| Formula | Symmetry | Theory | Remark | Result |
|---|---|---|---|---|
| C₂₆H₂₈CoN₂O₁₀ | P1̄ | HSE06 | - | computed direct gap Eg^dir 3.99 eV |
| Rb4BrCl3 | Cmmm | HSE06 | - | computed direct gap Eg^dir 5.89 eV; computed Eg (with SOC) 5.77 eV; computed smallest same-k valence-to-conduction gap with SOC 5.77 eV |
| FeHf₂Zn | P4/mmm | r2SCAN | - | d ln μ/d ln V of the magnetic moment μ 2.22; modulus of hydrostatic compression 127 GPa |
| NaPr2IrO6 | P21/c | r2SCAN | 4f levels left out; 4f moments left out | first-order pressure coefficient of the electronic gap -3.7 meV/GPa; computed ∂Eg/∂(ln V) 0.46 eV; computed volume deformation potential of the minimum direct band gap 0.46 eV; d ln μ/d ln V of the magnetic moment μ 0.17; modulus of hydrostatic compression 123 GPa |
| B₄Pu | P4/mbm | r2SCAN | - | electronic DOS at the Fermi energy 0.30 per eV per atom |
| LiO₆SbTe | P3̄1c | r2SCAN shifted to the HSE06 gap | - | long-wavelength refractive index 1.83; electronic dielectric constant 3.35; refractive index n (λ = 589 nm) 1.86; optical birefringence (λ → ∞) 0.087; birefringence at a wavelength of 589 nm 0.090; constringence 43 |
| Cs₂H₅N | Cm | r2SCAN | - | splitting of the top two valence bands 0.27 eV |
| CaY₃ | P6̄m2 | r2SCAN | - | reflectivity (450 nm) 59 %; reflectivity (550 nm) 53 %; reflectivity (633 nm) 55 %; reflectivity (650 nm) 55 % |